{"compound": "a-Ge14Te46Se40", "method": "r2SCAN+rVV10", "remark": "a learned potential made the glass", "harmonic heat capacity (500 K) [J/(g K)]": 0.245, "harmonic heat capacity (600 K) [J/(g K)]": 0.246}
{"compound": "a-Hf0.83Lu0.12Al0.05O0.766N0.766", "method": "r2SCAN+rVV10", "remark": "a learned potential made the glass", "harmonic heat capacity (500 K) [J/(g K)]": 0.291, "harmonic heat capacity (600 K) [J/(g K)]": 0.301}
{"compound": "a-Sb29Ge21In10Se40", "method": "r2SCAN+rVV10", "remark": "a learned potential made the glass", "harmonic heat capacity (100 K) [J/(g K)]": 0.200, "harmonic heat capacity (150 K) [J/(g K)]": 0.231, "harmonic heat capacity (200 K) [J/(g K)]": 0.245, "harmonic heat capacity (250 K) [J/(g K)]": 0.252, "harmonic heat capacity (300 K) [J/(g K)]": 0.256, "harmonic heat capacity (400 K) [J/(g K)]": 0.261}
{"compound": "amorphous Zn57Al18Si18Sn7 oxide", "method": "r2SCAN+rVV10", "remark": "a learned potential made the glass", "harmonic heat capacity (100 K) [J/(g K)]": 0.233, "harmonic heat capacity (150 K) [J/(g K)]": 0.343, "harmonic heat capacity (200 K) [J/(g K)]": 0.429, "harmonic heat capacity (250 K) [J/(g K)]": 0.496, "harmonic heat capacity (300 K) [J/(g K)]": 0.547, "harmonic heat capacity (400 K) [J/(g K)]": 0.617}
{"compound": "amorphous 72.2TiO2-15.5SiO2-9.3GeO2-3.1La2O3 (mol%)", "method": "r2SCAN+rVV10", "remark": "a learned potential made the glass", "harmonic heat capacity (100 K) [J/(g K)]": 0.231, "harmonic heat capacity (150 K) [J/(g K)]": 0.366, "harmonic heat capacity (200 K) [J/(g K)]": 0.474, "harmonic heat capacity (250 K) [J/(g K)]": 0.558, "harmonic heat capacity (300 K) [J/(g K)]": 0.622, "harmonic heat capacity (400 K) [J/(g K)]": 0.707}
{"compound": "a-P10Se80Te10", "method": "r2SCAN+rVV10", "remark": "a learned potential made the glass", "harmonic heat capacity (100 K) [J/(g K)]": 0.223, "harmonic heat capacity (150 K) [J/(g K)]": 0.261, "harmonic heat capacity (200 K) [J/(g K)]": 0.280, "harmonic heat capacity (250 K) [J/(g K)]": 0.291, "harmonic heat capacity (300 K) [J/(g K)]": 0.298, "harmonic heat capacity (400 K) [J/(g K)]": 0.305}
{"compound": "amorphous 60.1HfO2-21Ta2O5-18.9Lu2O3 (mol%)", "method": "r2SCAN+rVV10", "remark": "a learned potential made the glass", "harmonic heat capacity (500 K) [J/(g K)]": 0.319, "harmonic heat capacity (600 K) [J/(g K)]": 0.330}
{"compound": "amorphous C53H47 at 1.715 g/cm³", "method": "r2SCAN+rVV10", "remark": "a learned potential made the glass", "harmonic heat capacity (500 K) [J/(g K)]": 1.78, "harmonic heat capacity (600 K) [J/(g K)]": 2.06}
{"compound": "amorphous Si57Hf29Pb14 oxide", "method": "r2SCAN+rVV10", "remark": "a learned potential made the glass", "harmonic heat capacity (500 K) [J/(g K)]": 0.468, "harmonic heat capacity (600 K) [J/(g K)]": 0.491}
{"compound": "amorphous As19S44Se37", "method": "r2SCAN+rVV10", "remark": "a learned potential made the glass", "harmonic heat capacity (500 K) [J/(g K)]": 0.419, "harmonic heat capacity (600 K) [J/(g K)]": 0.423}
{"compound": "a-B0.66Zr0.16Al0.13Si0.05O0.836N0.513", "method": "r2SCAN+rVV10", "remark": "a learned potential made the glass", "harmonic heat capacity (500 K) [J/(g K)]": 0.924, "harmonic heat capacity (600 K) [J/(g K)]": 0.996}
{"compound": "amorphous Fe55Y20B13Si12 alloy", "method": "r2SCAN meta-GGA", "remark": "a learned potential made the glass", "harmonic heat capacity (100 K) [J/(g K)]": 0.240, "harmonic heat capacity (150 K) [J/(g K)]": 0.323, "harmonic heat capacity (200 K) [J/(g K)]": 0.371, "harmonic heat capacity (250 K) [J/(g K)]": 0.399, "harmonic heat capacity (300 K) [J/(g K)]": 0.418, "harmonic heat capacity (400 K) [J/(g K)]": 0.439}
{"compound": "amorphous 45Al2O3-21.7B2O3-33.3SiO2 (mol%)", "method": "r2SCAN+rVV10", "remark": "a learned potential made the glass", "harmonic heat capacity (500 K) [J/(g K)]": 1.05, "harmonic heat capacity (600 K) [J/(g K)]": 1.12}
{"compound": "amorphous 67TiO2-33GeO2 (mol%)", "method": "r2SCAN+rVV10", "remark": "a learned potential made the glass", "harmonic heat capacity (100 K) [J/(g K)]": 0.233, "harmonic heat capacity (150 K) [J/(g K)]": 0.363, "harmonic heat capacity (200 K) [J/(g K)]": 0.466, "harmonic heat capacity (250 K) [J/(g K)]": 0.546, "harmonic heat capacity (300 K) [J/(g K)]": 0.607, "harmonic heat capacity (400 K) [J/(g K)]": 0.689}
{"compound": "a-Sb31As12Se52Te5", "method": "r2SCAN+rVV10", "remark": "a learned potential made the glass", "harmonic heat capacity (100 K) [J/(g K)]": 0.201, "harmonic heat capacity (150 K) [J/(g K)]": 0.231, "harmonic heat capacity (200 K) [J/(g K)]": 0.245, "harmonic heat capacity (250 K) [J/(g K)]": 0.251, "harmonic heat capacity (300 K) [J/(g K)]": 0.255, "harmonic heat capacity (400 K) [J/(g K)]": 0.259}
{"compound": "amorphous Ga23Ge10Se54S13", "method": "r2SCAN+rVV10", "remark": "a learned potential made the glass", "harmonic heat capacity (100 K) [J/(g K)]": 0.227, "harmonic heat capacity (150 K) [J/(g K)]": 0.280, "harmonic heat capacity (200 K) [J/(g K)]": 0.308, "harmonic heat capacity (250 K) [J/(g K)]": 0.323, "harmonic heat capacity (300 K) [J/(g K)]": 0.332, "harmonic heat capacity (400 K) [J/(g K)]": 0.342}